r2SCAN meta-GGA predicts that an O atom (bonded to 4 In; 2.29 Å from the defect) at interstitial H (charge -1; as a hydroxyl; nearest metals Zn at 2.2 Å, Zn at 2.3 Å, In at 2.5 Å, In at 2.6 Å and In at 2.7 Å) in amorphous InGaZnO4 quenched at 270 K/ps (remark: not checked against measurements; a learned potential made the glass; metals trap two of the electrons, and in HSE06 such forms are almost never as stable as charge +1; includes a lasting rearrangement of the glass; without the cell's charged background, about 0.2 eV higher per unit of positive charge; with the core hole its sign may differ) has an initial-state O 1s binding energy relative to the average for oxygen in the defect-free film of -0.15 eV and an O 1s BE shift (initial state only, same atom, defective minus pristine) of -0.29 eV.